Computed values

According to MVS, orthorhombic zirconium palladium arsenide (ZrPd₇As₂) in Fmmm has an electronic density of states near the Fermi level (within about 0.4 eV) of 0.412 states/eV per atom.

According to HSE06, Sc(Sb) in rhombohedral SnSb₂Te₄ in R3̄m (1 in 8) has a calculated largest eigenvalue gap in the neighborhood of the Fermi level of 0.860 eV and a calculated HOMO-LUMO gap of 0.860 eV.

At the PBEsol level, MgCdZnTe3 in Imm2 shows a lowest optical phonon frequency at Γ (imaginary shown as negative) of 36.20 1/cm.

At the r2SCAN level, monoclinic vanadium chromium carbide (V₅CrC₄) in Cm shows a mean Cr–neighbor distance (4 nearest neighbors) of 2.108 angstrom and a mean V–neighbor distance (4 nearest neighbors) of 2.069 angstrom.

At the PET-OMat-S (machine-learned potential) level, the (010) face of monoclinic lanthanum zinc iridium oxide (La₂ZnIrO₆) in P2₁/c (5.7 Å film) shows an E_surf of 1.1 J m-2.

According to mBEEF, trigonal Zr₆N₆TeS₂ in P3̄1m has a calculated band-gap energy of 0.8 eV.

According to r2SCAN, Sr(Ba) in orthorhombic BaMgTe₂O₇ in Ama2 (1 in 4) has a lattice constant a of 5.571 angstrom, a lattice parameter b of 15.13 angstrom, a c of 7.305 angstrom, a mean distance between the dopant and its 10 nearest neighbours of 2.829 angstrom and a ΔV_atom/V_atom of -1.351 %.

At the HSE06 level, rhombohedral Cd₂Zn₂S₃Se in R3m shows a calculated largest eigenvalue gap in the neighborhood of the Fermi level of 2.203 eV and a calculated HOMO-LUMO gap of 2.203 eV.

According to PBEsol, the (110) surface of Hg2SeTe in Pmn21 (8.0 Å film) has an E_surf of 0.3 J m-2.

At the BLYP level, the (112̄0) face of rhombohedral aluminum tin sulfide (AlSnS₂) in R3̄m (6.9 Å film) shows a calculated band-gap energy of 0.0 eV.

At the r2SCAN level, the (101̄0) face of trigonal cesium scandium cobalt bromide (Cs₂ScCoBr₆) in P3̄m1 (19.7 Å film) shows a net magnetization of 0.2 Bohr magnetons per atom.

At the r2SCAN+D3(BJ) level, BeCd4SSe4 in R3m shows a hole effective mass (harmonic mean over directions) of 0.335 m0.

At the r2SCAN level, Ta substituting for Zr (next to 6 Cu and 6 P) in Zr3Fe2Cu2P4 in P-3m1 (1 in 9) shows a ΔE_sub of 2.3 eV.

According to PBEsol, tetragonal potassium indium bromide (K₃InBr₄) in I4/mmm has a stiffness matrix element C13 of 5.64 GPa, a stiffness matrix element C33 of 39.06 GPa, a stiffness matrix element C44 of 4.16 GPa, a Poisson's ratio (Hill) of 0.303, a longitudinal sound velocity vl (polycrystalline) of 2.869 km s⁻¹ and a vt (polycrystal) of 1.524 km s⁻¹.

According to r2SCAN+SOC, the (001) surface of Au3CuIn in Pmmn (15.6 Å film) has an E_surf of 0.9 J m-2.

At the r2SCAN level, a neutral Sb vacancy in CsKCd2Sb2 in P-3m1 (24-atom cell, from the pure elements) shows an E_f of 2.6 eV.

According to PBEsol, orthorhombic magnesium mercury telluride (MgHg₂Te₃) in Imm2 has a calculated Eg (direct) of 0.190 eV.

According to HSE06, monoclinic Hg₂As₃Br(110) in C2/c (12.1 Å film) has an ionisation energy of 5.9 eV.

At the LAK level, hexagonal Sr-Rh compound SrRh₂ in P6₃/mmc shows an electronic density of states near the Fermi level (within about 0.4 eV) of 0.874 states/eV per atom.

According to HSE06, rhombohedral molybdenum ruthenium nickel silicide (MoRuNiSi₃) in R3m has a calculated band-gap energy of 0.5 eV.

According to HSE06, Co(Fe) in tetragonal iron fluoride (FeF₃) in I4₁/amd (1 in 8) has a ΔE_sub of 1.6 eV.

At the r2SCAN level, hexagonal Co-Ni compound CoNi in P6̄m2 shows an electronic density of states near the Fermi level (within about 0.4 eV) of 0.959 states/eV per atom, an electron spin polarization in an energy window around EF of -73.58 % and a largest local magnetic moment (spin contribution) of 1.907 μ_B. In the lab, CoNi (Fm-3m) shows an ordered moment of 1.8 μB (for Co, neutron diffraction).

According to r2SCAN, monoclinic Ca₂Pt₂SiGe in P2₁ has a vt (polycrystal) of 1.562 km s⁻¹ and a Debye characteristic temperature from elastic data of 188.4 K.

According to r2SCAN, PdNiAuIn2 in P3m1 has a V/N of 18 A^3/atom.